Calculated properties

reaction MoH2Cp2(g) + 4 SiCl4(g) + 4 H2(g) → MoSi2(s) + 2 cyclo[CH(SiCl3)CHCHCHCH](g) + 10 HCl(g) by ωB97M-V with measured sublimation enthalpies and rev-vdW-DF2's formation energy of the solid (remark: this method missed its lab check) -> reaction enthalpy at 298 K 5.40 eV